Calculated properties

Calculations on AgCu5Pd4 in #123 with r2SCAN yield a real permittivity ε′ at 633 nm of -9.0 and an Im(ε) at 633 nm of 18.